DFT (r2SCAN) run on Au5Ba8Ge (I-4) finished: nearest neighbours (Ba–Au) = 3.29 Å, nearest neighbours (Ba–Ge) = 3.30 Å
DFT (r2SCAN) run on ZnLa2Si (Imm2) finished: nearest neighbours (Zn–Si) = 2.52 Å, nearest neighbours (La–Si) = 3.17 Å, nearest neighbours (La–Zn) = 3.18 Å
r2SCAN+rVV10 run on UTl2KTe4 (P2/m) finished: nearest neighbours (U–Te) = 3.00 Å, nearest neighbours (Tl–Te) = 3.22 Å, nearest neighbours (K–Te) = 3.39 Å
r2SCAN+rVV10 run on C12H17NO4 (P-1) finished: nearest neighbours (H–O) = 0.97 Å, nearest neighbours (C–H) = 1.08 Å, nearest neighbours (O–N) = 1.23 Å, nearest neighbours (C–O) = 1.34 Å, nearest neighbours (C–C) = 1.38 Å
r2SCAN+rVV10 run on Pb2MgSnS5 (Cmc21) finished: nearest neighbours (Sn–S) = 2.34 Å, nearest neighbours (Mg–S) = 2.51 Å, nearest neighbours (Pb–S) = 2.76 Å
DFT (r2SCAN) run on Mg2InOsO6 (R3) finished: nearest neighbours (Os–O) = 1.96 Å, nearest neighbours (Mg–O) = 2.01 Å, nearest neighbours (In–O) = 2.10 Å
DFT (r2SCAN) run on Nb6MoRu (Pm-3) finished: nearest neighbours (Nb–Nb) = 2.57 Å, nearest neighbours (Nb–Ru) = 2.89 Å, nearest neighbours (Nb–Mo) = 2.90 Å
DFT (r2SCAN) run on Mo2Ta5 (C2/m) finished: nearest neighbours (Ta–Mo) = 2.75 Å